Computed values

Crystal & System & Method & Remark & Result \\
\hline
[CoF(H2O)5]2+ in water & octahedral, S = 0 & ωB97M-V/SMD//B3LYP-D4 with no outer waters & - & Co-F bond order (Wiberg) 0.47; WBI_min(Co–OH2) 0.30; max. WBI(Co–OH2) 0.36 \\
[CoF6]³⁻(aq) & octahedral, S = 0 & ωB97M-V/SMD//B3LYP-D4 with no outer waters & a species may have a lower form & Co-F bond order (Wiberg) 0.35 \\